Task: estimate the rev-vdW-DF2 result for AlH2(N(CH3)2) adsorbed on Al/Cu-terminated θ-CuAl2(101).
Answer: longest Al-H bond length within the adsorbate 1.73 Å